Computed values

We ran DFT-PBEsol on Ir₇Ni (C2/m, #12) and found that its minimum distance from Ir to its nearest neighbors is 2.661 angstrom and its largest Ir–ligand distance in the first coordination shell is 2.715 angstrom.